- Y3Se2S2 (space group C2/m): r²SCAN+rVV10 electron occupation of the 4d subshell per yttrium atom 1.9, electron occupation of the 4p subshell per selenium atom 4.7, mean energy of the filled selenium 4p states measured from the Fermi level -4.50 eV, electron occupation of the 3p subshell per sulfur atom 4.7, mean energy of the filled sulfur 3p states measured from the Fermi level -4.30 eV
- BaAlGeH (space group P3m1): r2SCAN meta-GGA electron occupation of the 5p subshell per barium atom 6.0, VBM-referenced center of mass of the occupied Ba 5p partial DOS -13.12 eV, electron occupation of the 3p subshell per aluminum atom 2.1, VBM-referenced center of mass of the occupied Al 3p partial DOS -3.50 eV, electron occupation of the 4s subshell per germanium atom 1.3, VBM-referenced center of mass of the occupied Ge 4s partial DOS -7.91 eV
- La₂PtSi₃ (space group P6/mmm): r2SCAN meta-GGA electron occupation of the 3p subshell per silicon atom 2.9, mean energy of the filled silicon 3p states measured from the Fermi level -3.28 eV
- TiPd12Al3 (space group P4/mmm): r2SCAN meta-GGA electron occupation of the 3d subshell per titanium atom 2.7, mean energy of the filled titanium 3d states measured from the Fermi level -2.45 eV, electron occupation of the 4d subshell per palladium atom 9.3, mean energy of the filled palladium 4d states measured from the Fermi level -2.90 eV, electron occupation of the 3p subshell per aluminum atom 1.9, mean energy of the filled aluminum 3p states measured from the Fermi level -3.89 eV
- Sr₆As₂PN (space group P2₁/c): r²SCAN+rVV10 electron occupation of the 2p subshell per nitrogen atom 4.9, VBM-referenced center of mass of the occupied N 2p partial DOS -0.80 eV
- Sr₂YPd₃Sb₄ (space group P4̄m2): r²SCAN+rVV10 electron occupation of the 5p subshell per antimony atom 3.8, mean energy of the filled antimony 5p states measured from the Fermi level -2.92 eV
- La₂Ga₂Si (space group Cmcm): r2SCAN meta-GGA electron occupation of the 5d subshell per lanthanum atom 2.1, mean energy of the filled lanthanum 5d states measured from the Fermi level -1.79 eV, electron occupation of the 4f subshell per lanthanum atom 0.1, mean energy of the filled lanthanum 4f states measured from the Fermi level -1.51 eV, electron occupation of the 4s subshell per gallium atom 1.0, mean energy of the filled gallium 4s states measured from the Fermi level -6.69 eV
- Zr4Sn2CN (space group P-3m1): r2SCAN meta-GGA electron occupation of the 4d subshell per zirconium atom 2.9, mean energy of the filled zirconium 4d states measured from the Fermi level -2.92 eV, electron occupation of the 5s subshell per tin atom 1.4, mean energy of the filled tin 5s states measured from the Fermi level -7.80 eV, electron occupation of the 5p subshell per tin atom 2.8, mean energy of the filled tin 5p states measured from the Fermi level -3.21 eV